With DSH+SOC, we obtain for monoclinic I4BrCl [C2] a calculated band gap E_g of 1.9 eV.
With revM06, we obtain for monoclinic copper(III) fluoride [C2/m] (ε_biax = -2.4% in the (001) plane) a calculated band gap E_g of 5.9 eV.